Calculated properties

HSE06 hybrid DFT gives the (100) surface of Zr2AuAl2 in P4/mbm (19.7 Å film) a work function Φ of 3.79 eV. r2SCAN+SOC gives W₃RuIr₂(101) in P4/mmm (t_film = 10.7 Å) a work function Φ of 4.61 eV. DFT-LDA gives MoPtNi₂(100) in I4/mmm (t_film = 9.3 Å) a work function Φ of 5.19 eV. HSE03 gives ZrTa₅Mo₆(001) in Immm (t_film = 20.4 Å) a work function Φ of 4.77 eV. SOGGA predicts that Ba₂CaAu(11-20) in R3m (t_film = 6.7 Å) has a work function Φ of 2.47 eV. r2SCAN+D3(BJ)-ATM gives a two-dimensional structure of Hf₂Zr₂S₅Te₃ in Pm (3L) (remark: doubtful) a work function Φ of 5.11 eV. r2SCAN+SOC predicts that the (11-20) surface of Hf2ZnN in R-3m (9.6 Å film) has a work function Φ of 3.41 eV. r2SCAN meta-GGA predicts that BaNiRuGe₂(100) in I-4m2 (t_film = 6.1 Å) (remark: doubtful) has a work function Φ of 3.35 eV.